According to DFT (r2SCAN), ordered W₀.₂₅Mo₀.₇₅ (#65) has an a of 3.155 angstrom, a b of 4.469 angstrom, a c lattice constant of 8.920 angstrom, a crystallographic density Dx of 12.46 g/cm3 and an average nearest-neighbor distance of 2.730 angstrom. According to DD-RSH-CAM, BiSF (Pnma) has a calculated band gap of 2.88 eV.